Computed values

| formula | symmetry | system | theory | IP [eV] | measured |
|---|---|---|---|---|---|
| epsilon-InSe | - | 2D form, 2 layers | DFT-LDA | 5.86 | - |
| wurtzite TeZn | P6$_3$mc, hexagonal | (11$\bar{2}$0)-oriented surface, 6.4 Å film | AM05 | 5.36 | TeZn (cubic): ionisation energy = 5.76 eV (298 K, photoelectric threshold) |
| AsGa$_2$N | R3m, rhombohedral | (11$\bar{2}$0)-oriented surface, 5.5 Å film | PBE+D3 | 4.92 | - |
| Hg$_3$SeTe$_2$ | I$\bar{4}$m2, tetragonal | (100)-oriented surface, 4.5 Å film | GGA-PBE | 5.01 | - |